When RaSbI [Pnma] is calculated with vdW-DF3-opt2, the net magnetic moment μ is 0.0 μB per atom.
We ran HSE06 on Ag1 Au1 Br4 [I4/mcm, No. 140] and found that its calculated smallest direct gap is 1.49 eV.
We ran a test of r²SCAN+rVV10's magnetic order (no splitting calculated) on β-ReCl<sub>4</sub> [P2/c, No. 13] and found that its mean altermagnetic spin-splitting energy calculated with the HSE06 hybrid functional is 0.000 eV.
We ran r²SCAN on GdAu2In [Fm-3m] and found that its Fermi-level spin polarization magnitude is 26 %.
When MgNiFeO4 [Imma] is calculated with r²SCAN+U, the density is 4.60 g cm⁻³, the E<sub>hull</sub> (compound itself excluded from the hull) is 64 meV/atom and the DOS at E<sub>F</sub> is 0.31 per eV per atom.
When O4 Os1 V1 [I4<sub>1</sub>md, No. 109] is calculated with r²SCAN, the atomic volume is 10 Å3/atom.
When Mg(ClO4)2 (P21/c) is measured, the formation enthalpy is -588.3 kJ/mol (298 K). When Mg(ClO4)2 [P-3] is calculated with vdW-DF-cx, the formation energy per atom is -0.5 eV/atom.
We ran r²SCAN linear response, mean field on CsSmMnSe3 [Cmcm] and found that its Néel temperature in the mean-field approximation (linear response) is 198 K.